Calculated properties

PBEsol predicts that rhombohedral FeLa2LiO6 (R-3) (remark: not the ground state) has a largest on-site spin moment of 2.230 Bohr magnetons.
r2SCAN gives cubic CrCs3F6 (Fm-3m) a largest on-site spin moment of 2.552 Bohr magnetons.